Simulation summary

Formula, Space group, System, Functional, Remark, Result
ordered ZnSe0.25S0.75, "P-43m, cubic", "hydrogen interstitial, alloy with an ordered atomic arrangement", r²SCAN, -, "nearest-neighbour distance dNN of H (neighbour: S), charge +1 1.35 Å"
gaseous SiFClBr2, -, name: dibromochlorofluorosilane, G0W0@ωB97X-D3(BJ)//ωB97X-D3(BJ), -, "EB of occupied level 7 (numbered from the HOMO, degenerate levels grouped) 14.1 eV; EB of occupied level 8 (numbered from the HOMO, degenerate levels grouped) 14.3 eV; EB of occupied level 9 (numbered from the HOMO, degenerate levels grouped) 16.5 eV; EB of occupied level 10 (numbered from the HOMO, degenerate levels grouped) 16.9 eV; EB of occupied level 11 (numbered from the HOMO, degenerate levels grouped) 16.9 eV; EB of occupied level 12 (numbered from the HOMO, degenerate levels grouped) 19.3 eV"
4H-SiC, "P6_3mc, hexagonal", "complex of a magnesium-on-silicon substitution and a phosphorus-on-carbon substitution, 4H polytype, charge 0, Cs but nearly C3v symmetry, local vibrational mode: the 3rd highest of 4, mostly of atoms other than the defect's Mg, in a phonon gap", HSE06 at r²SCAN's lattice, "its lab check passed, but had no case like this", harmonic wavenumber ν̃ 711 cm-1
β-Si3N4(0001) with 6.0 NH2 and 6.0 NH per nm², -, "reaction N-H* + Zr(OMe)4 → N-Zr(OMe)3* + MeOH (first ligand exchange), 1.50 nm² cell", transition-state theory on rev-vdW-DF2//r²SCAN+rVV10, r2SCAN+rVV10 missed its lab check on barriers; the products lie above the transition state, log_10 k(100 °C) for barrier crossing by the adsorbed reactant (k in s⁻¹) 3.9; log_10 k(200 °C) for barrier crossing by the adsorbed reactant (k in s⁻¹) 5.6; log_10 k(300 °C) for barrier crossing by the adsorbed reactant (k in s⁻¹) 6.8; log_10 k(400 °C) for barrier crossing by the adsorbed reactant (k in s⁻¹) 7.6
monoclinic HfO2, "P2_1/c, monoclinic", "complex of an yttrium-on-hafnium substitution and the copper interstitial, charge +1, spin 1/2, about C1 symmetry, nucleus: Y with 7 O at 2.16 to 2.34 Å, part of the defect, 3.0 Å from the atom with the most spin", r²SCAN on HSE06 geometries, -, integrated spin magnetization in the atom's Voronoi volume -0.002 electrons
(2 3 1)-plane anti-phase boundary produced by a 1/2[1 -1 1] translation in ScAl (structure type CsCl), -, -, RPBE, not checked against measurements, APB energy 0.320 J/m²
silicon (100)-(2×1) with a single chlorine on each dimer atom, -, "etch step (*Ge)(*Si)(*SiCl)SiCl + Cl(g) → (*Si)(*SiCl)SiCl2 + *Ge• (Cl• breaking the Si-Ge back bond, from the Si side; Ge in place of one of the site's Si neighbours), surface area of 1.18 nm² per cell", r²SCAN+rVV10, its electronic state is in doubt; other bonds change too; the etchant has already bound at the start; the saddle may be that of another motion; without the halogen atom's spin-orbit coupling, change in zero-point energy from the separated reactants to the transition state 0.01 eV
amorphous InGaZnO4 with 6.9 OH per nm², -, "surface Ga atom (bonded to 4 O, and to N of the adsorbate; 0.9 Å below the adsorbate-free surface's top heavy atom) beside the adsorbed product of the step O-W(NtBu)2(NMe2)* + H2O → O-W(NtBu)2(OH)* + HNMe2 (earlier: W(NtBu)2(NMe2)2 binds at O-H and loses NMe2 as HNMe2), coverage 0.86 per nm²", HSE06 ΔSCF on r²SCAN+rVV10 geometries, "its lab check passed, but had no case like this; one small patch, and a learned potential made the glass; the surface is metastable, as it has a lower form; the product may have lower forms", ΔBE(Ga 2p3/2) vs. the substrate peak 0.08 eV
individual Ge atom on the (100) surface of Cu, -, -, PBEsol, the same calculation in r2SCAN+rVV10 missed its lab check on barriers, "hopping diffusion barrier E_hop along the lowest-barrier direction 0.727 eV; adatom–surface atom exchange barrier, Eex 0.764 eV"
α-cristobalite SiO2(101) with a single-silanol density of 4.9 nm⁻², -, "band of the O-H stretch of weakly hydrogen-bonded OH bonded to Si (the higher in wavenumber of 2 such; one mode per cell) at the reacting site after the step Hf-O-H* + AlMe3 → Hf-O-AlMe2* + CH4 (earlier: HfCl4 binds at O-H and loses Cl as HCl, then H2O replaces the grafted group's Cl with OH, releasing HCl (three times)), in-plane cell area of 1.6 nm²", r²SCAN+rVV10, such values missed their lab check in r2SCAN+rVV10; the product may have lower forms; rough for a hydrogen-bonded group, 0→1 transition wavenumber (Morse oscillator estimate) 3579 cm-1
Cl-terminated Si0.5Ge0.5(100)-(2×1) (one Cl per dimer atom), -, "one impact of a neutral 35 eV Ar atom, impact along the surface normal, aimed at 0.1 Å from the centre of the broadest gap between the top-lying atoms, b = 1.85 Å relative to Ge 1.2 Å below the top and b = 0.23 Å relative to Ge 2.5 Å below the top, slab at 0 K, at the peak of the force on the projectile", PBEsol on r²SCAN geometries, "not checked against measurements; one trajectory, not a mean", potential energy change ΔE_pot from the resting slab and far-off projectile 23.04 eV
aqueous Sn-O scission with HF2⁻ as the etching species (Sn(OH)3-OSn(OH)3 cluster for SnO2), -, "microsolvated by 4 additional H2O, etchant at 1 M, associative route (new group binds the metal first), not the lowest identified", LC-ωPBE-D3(BJ)/SMD//B3LYP-D4, "this method missed its lab check; the metal has fewer neighbors than in many solids, so may react far more easily than its film; the metal may hold too few waters; ωB97M-V's barriers on metals are below measured ones; forms with a further bridge, which can be much lower, were left out", "effective activation Gibbs energy at 25 °C (maximum rise above the lowest preceding minimum, reactants included) 60.6 kJ mol⁻¹"